r²SCAN+rVV10 with PBEsol's Born charges and ε∞ predicts that rutile TiO2 ((110) film strained 50% of the way to the lattice of WO2, space group Imma, the ideal rutile cell's axes a ≤ b, single domain at 0 K and fixed strain) (remark: this method missed its lab check; undoped rutile TiO2 comes out much too soft) has an average static dielectric constant of 105, an out-of-plane static dielectric constant of 93.4, an ε$_s$ along a of 85.9, a static dielectric tensor component ε$_{bb}$ of 85.9 and an ε$_c$(0) of 145.
r²SCAN+rVV10 predicts that Hf$_{0.5}$Zr$_{0.5}$O$_2$:(Gd,Nb) in the polar Pca2₁ phase, on 12.5% and 12.5% of cation sites respectively (zero stress, one Hf$_{12}$Zr$_{12}$Gd$_4$Nb$_4$O$_{64}$ special quasirandom structure (SQS)) has a mean static k value at fixed strain of 26.2, a static dielectric constant along the long a axis at fixed strain of 22.0, a static dielectric constant along b at fixed strain of 28.3 and a clamped static relative permittivity along the polar axis c of 28.2.
r²SCAN+rVV10 with PBEsol's Born charges and ε∞ gives anatase TiO2 with 1 La for Ti and 1 F for O in 8 formula units (lowest arrangement found, stress-free, space group Cm, the ideal anatase cell's axes a ≤ b, single domain at 0 K and fixed strain) (remark: this method missed its lab check; a very soft mode makes the permittivity uncertain along one axis; functionals give different space groups; the cell is polar, so this may be a frozen ferroelectric's response) an average static dielectric constant of 79.4, an ε$_s$ along a of 34.5, a static dielectric tensor component ε$_{bb}$ of 177 and an ε$_c$(0) of 27.1.
LDA predicts that monoclinic (P21/c) Hf0.5Zr0.5O2 with Yb on 12.5% of the cation sites and compensating vacancies on 3.12% of the O sites (stress-free, one quasi-random Hf14Zr14Yb4O62 cell) has a mean static k value at fixed strain of 17.4, a lowest principal clamped static permittivity ε^S of 14.8, an intermediate principal value of the clamped static dielectric tensor of 17.9 and a largest principal low-frequency dielectric constant, clamped (fixed strain) of 19.5.
PBEsol predicts that t-HfO$_2$ (space group P42/nmc) with uncompensated vacancies on 1.56% of the O sublattice (in its most stable orientation for a coherent match to the (111) plane of the polar polymorph under 0% biaxial strain, Hf$_{32}$O$_{63}$ supercell) (remark: the same calculation in r2SCAN+rVV10 missed its lab check; functionals disagree widely) has a mean static k value at fixed strain of 87.5, an out-of-plane static dielectric constant (constant strain, fourfold axis ~55° from the surface normal) of 99.7, a lowest principal clamped static permittivity ε^S of 18.1, an intermediate principal value of the clamped static dielectric tensor of 100.6 and a largest principal low-frequency dielectric constant, clamped (fixed strain) of 143.7.
HSE06 gives monoclinic (P21/c) HfO2 with Zr on 50% of the cation sites, with the dopants filling adjacent cation planes in turn, normal to the polar phase's c axis (stress-free, Hf16Zr16O64 cell) a mean static k value at fixed strain of 18.1, a lowest principal clamped static permittivity ε^S of 15.2, an intermediate principal value of the clamped static dielectric tensor of 18.6 and a largest principal low-frequency dielectric constant, clamped (fixed strain) of 20.4.
PBEsol gives perovskite-phase LaAlO$_3$ (monodomain P$\bar{1}$ phase under 0% (001) epitaxial strain, pseudocubic axes chosen so that a ≤ b, 0 K, lattice vectors fixed) (remark: not checked against measurements; its symmetry isn't settled) an average static dielectric constant of 26.9, an out-of-plane static dielectric constant of 27.0, an ε$_s$ along a of 26.8, a static dielectric tensor component ε$_{bb}$ of 26.9 and an ε$_c$(0) of 27.0.
r2SCAN predicts that the tetragonal (P42/nmc) phase of Hf$_{0.5}$Zr$_{0.5}$O$_2$ doped with Yb on 18.8% of cation sites, with 4.69% of the O sites vacant for charge compensation (zero stress, one Hf$_{13}$Zr$_{13}$Yb$_6$O$_{61}$ special quasirandom structure (SQS)) (remark: the same calculation in r2SCAN+rVV10 missed its lab check; the tetragonal cell is distorted, and is tetragonal only on average; nearer to cubic than to tetragonal) has a mean static k value at fixed strain of 30.9, a lowest principal clamped static permittivity ε^S of 27.7, an intermediate principal value of the clamped static dielectric tensor of 29.4 and a largest principal low-frequency dielectric constant, clamped (fixed strain) of 35.6.
LDA gives anatase TiO2 with 1 Sr for Ti and 2 Ta for Ti in 8 formula units (lowest arrangement found, stress-free, space group P1, the ideal anatase cell's axes a ≤ b, single domain at 0 K and fixed strain) (remark: the same calculation in r2SCAN+rVV10 missed its lab check; the cell is polar, so this may be a frozen ferroelectric's response) an average static dielectric constant of 35.1, an ε$_s$ along a of 34.1, a static dielectric tensor component ε$_{bb}$ of 48.6 and an ε$_c$(0) of 22.6.
r²SCAN+rVV10 with PBEsol's Born charges and ε∞ gives perovskite-phase CaHfO$_3$ (single-domain P21/c phase at 0 K, (111) thin film with +2% in-plane biaxial strain, axes a$_{pc}$ ≤ b$_{pc}$ ≤ c$_{pc}$, strain held fixed) (remark: not checked against measurements) an average static dielectric constant of 30.7, an out-of-plane static dielectric constant of 29.4, an ε$_s$ along a of 24.9, a static dielectric tensor component ε$_{bb}$ of 24.9 and an ε$_c$(0) of 42.4.
LDA gives Hf$_{0.5}$Zr$_{0.5}$O$_2$ in the polar orthorhombic Pca2_1 structure with Y replacing 6.25% and Ga replacing 6.25% of the cations, charge-balanced by vacancies on 3.12% of the O sites (zero stress, one Hf$_{14}$Zr$_{14}$Y$_2$Ga$_2$O$_{62}$ special quasirandom structure (SQS)) a mean static k value at fixed strain of 26.1, a static dielectric constant along the long a axis at fixed strain of 19.8, a static dielectric constant along b at fixed strain of 23.5 and a clamped static relative permittivity along the polar axis c of 35.0.
PBEsol predicts that monoclinic P21/c ZrO$_2$ with 6.25% cation-site Ba doping and 3.12% of O sites vacant for charge compensation (polar-phase (111) in-plane lattice, ε$_∥$ = 0%, this phase in its lowest-energy epitaxial orientation, single quasirandom Zr$_{30}$Ba$_2$O$_{62}$ supercell) (remark: not checked against measurements; the monoclinic phase is strongly distorted) has a mean static k value at fixed strain of 22.8, a static κ normal to the film at fixed strain, with the long axis about 55° and the 2-fold axis about 55° off the film normal and the normal in the obtuse angle of 25.1, an average high-frequency dielectric constant ε$_∞$ of 5.46, a lowest principal clamped static permittivity ε^S of 20.8, an intermediate principal value of the clamped static dielectric tensor of 22.4 and a largest principal low-frequency dielectric constant, clamped (fixed strain) of 25.3.
PBEsol gives Be-alloyed rock-salt MgO containing 1 Be in place of Mg per 16 formula units ((111) film at -2% biaxial strain, space group Cm, pseudocubic axes a ≤ b ≤ c, single domain at 0 K and fixed strain) (remark: the same calculation in r2SCAN+rVV10 missed its lab check; r2SCAN+rVV10 misses the rise in permittivity seen in real (Be,Mg)O films) an average static dielectric constant of 9.94, an out-of-plane static dielectric constant of 10.6, an ε$_s$ along a of 9.86, a static dielectric tensor component ε$_{bb}$ of 9.86 and an ε$_c$(0) of 10.1.
LDA predicts that monoclinic P21/c Hf$_{0.5}$Zr$_{0.5}$O$_2$ with 3.12% cation-site Ca doping and 1.56% of O sites vacant for charge compensation (polar-phase (111) in-plane lattice, ε$_∥$ = +3%, this phase in its lowest-energy epitaxial orientation, single quasirandom Zr$_{16}$Hf$_{15}$CaO$_{63}$ supercell) (remark: not checked against measurements) has a mean static k value at fixed strain of 19.5, a static κ normal to the film at fixed strain, with the long axis about 55° and the 2-fold axis about 55° off the film normal and the normal in the obtuse angle of 19.9, an average high-frequency dielectric constant ε$_∞$ of 5.21, a lowest principal clamped static permittivity ε^S of 16.1, an intermediate principal value of the clamped static dielectric tensor of 20.6 and a largest principal low-frequency dielectric constant, clamped (fixed strain) of 21.8.
LDA gives rutile TiO2 with 2 Zn for Ti and 4 Ta for Ti in 12 formula units (lowest arrangement found, stress-free, space group Cmm2, the ideal rutile cell's axes a ≤ b, single domain at 0 K and fixed strain) (remark: the same calculation in r2SCAN+rVV10 missed its lab check; undoped rutile TiO2 comes out much too soft) an average static dielectric constant of 64.7, an ε$_s$ along a of 72.5, a static dielectric tensor component ε$_{bb}$ of 72.5 and an ε$_c$(0) of 49.1.
r2SCAN predicts that monoclinic (P21/c) ZrO2 with Ge on 3.12% of the cation sites (stress-free, one quasi-random Zr31GeO64 cell) has a mean static k value at fixed strain of 20.1, a lowest principal clamped static permittivity ε^S of 16.9, an intermediate principal value of the clamped static dielectric tensor of 20.7 and a largest principal low-frequency dielectric constant, clamped (fixed strain) of 22.8.
r²SCAN+rVV10 predicts that the P21/c monoclinic phase of HfO$_2$ with In dopants on 12.5% of cation sites and Nb co-dopants on 12.5% (zero stress, one Hf$_{24}$In$_4$Nb$_4$O$_{64}$ special quasirandom structure (SQS)) has a mean static k value at fixed strain of 19.0, a lowest principal clamped static permittivity ε^S of 15.3, an intermediate principal value of the clamped static dielectric tensor of 20.2 and a largest principal low-frequency dielectric constant, clamped (fixed strain) of 21.5.
PBEsol predicts that perovskite SrTiO3 with 4 Ca for Sr in 8 formula units (one quasi-random cell, (001) film clamped to the lattice of SrVO3, space group Pm, pseudocubic axes a ≤ b, single domain at 0 K and fixed strain) (remark: the same calculation in r2SCAN+rVV10 missed its lab check; the perovskite cell's tilts and polarity may come from its cation order; for one orientation of the dopants; the cell is polar, so this may be a frozen ferroelectric's response; omits the quantum motion that keeps real SrTiO3 non-polar) has an average static dielectric constant of 114, an out-of-plane static dielectric constant of 50.6, an ε$_s$ along a of 131, a static dielectric tensor component ε$_{bb}$ of 160 and an ε$_c$(0) of 50.6.
r²SCAN+rVV10 predicts that tetragonal HfO$_2$ (P42/nmc) with Ce on 6.25% of cation sites in a layer-by-layer filling of adjacent cation planes normal to the polar phase's c axis (fully relaxed Hf$_{30}$Ce$_2$O$_{64}$ supercell) (remark: this method missed its lab check; functionals disagree widely) has a mean static k value at fixed strain of 76.2, a lowest principal clamped static permittivity ε^S of 18.2, an intermediate principal value of the clamped static dielectric tensor of 101.1 and a largest principal low-frequency dielectric constant, clamped (fixed strain) of 109.2.
r²SCAN+rVV10 with PBEsol's Born charges and ε∞ gives RP-phase Ba$_2$TiO$_4$ ((001) epilayer, in-plane strain -2%, space group I4/mmm, Ruddlesden-Popper prototype axes a ≤ b, monodomain, strain clamped, T = 0 K) (remark: this method missed its lab check) an average static dielectric constant of 69.2, an out-of-plane static dielectric constant of 21.8, an ε$_s$ along a of 92.9, a static dielectric tensor component ε$_{bb}$ of 92.9 and an ε$_c$(0) of 21.8.
LDA predicts that the tetragonal (P42/nmc) phase of ZrO$_2$ doped with Al on 6.25% of cation sites, with 1.56% of the O sites vacant for charge compensation (polar-phase (111) in-plane lattice, ε$_∥$ = +1%, this phase in its lowest-energy epitaxial orientation, single quasirandom Zr$_{30}$Al$_2$O$_{63}$ supercell) (remark: the same calculation in r2SCAN+rVV10 missed its lab check) has a mean static k value at fixed strain of 48.7, an out-of-plane static dielectric constant (constant strain, fourfold axis ~55° from the surface normal) of 40.2, a lowest principal clamped static permittivity ε^S of 21.3, an intermediate principal value of the clamped static dielectric tensor of 50.6 and a largest principal low-frequency dielectric constant, clamped (fixed strain) of 74.3.
LDA gives HfO$_2$ in the polar orthorhombic Pca2_1 structure with La replacing 6.25% and Sc replacing 6.25% of the cations, charge-balanced by vacancies on 3.12% of the O sites (zero stress, one Hf$_{28}$La$_2$Sc$_2$O$_{62}$ special quasirandom structure (SQS)) a mean static k value at fixed strain of 22.1, a static dielectric constant along the long a axis at fixed strain of 20.0, a static dielectric constant along b at fixed strain of 22.7 and a clamped static relative permittivity along the polar axis c of 23.7.
r²SCAN+rVV10 predicts that tetragonal (P42/nmc) ZrO2 (clamped to the polar phase's (011) plane at +2% biaxial strain, in its own lowest orientation) (remark: this method missed its lab check; linear only in small fields; functionals disagree widely) has a mean static k value at fixed strain of 84.3, a static ε^S$_{33}$ in the film frame, with the fourfold axis in the film plane of 45.9, a lowest principal clamped static permittivity ε^S of 17.5, an intermediate principal value of the clamped static dielectric tensor of 45.9 and a largest principal low-frequency dielectric constant, clamped (fixed strain) of 189.4.
r²SCAN+rVV10 predicts that monoclinic (P21/c) ZrO2 with Ce on 6.25% of the cation sites, with the dopants filling adjacent cation planes in turn, normal to the polar phase's b axis (stress-free, Zr30Ce2O64 cell) has a mean static k value at fixed strain of 20.7, a lowest principal clamped static permittivity ε^S of 17.1, an intermediate principal value of the clamped static dielectric tensor of 21.7 and a largest principal low-frequency dielectric constant, clamped (fixed strain) of 23.4.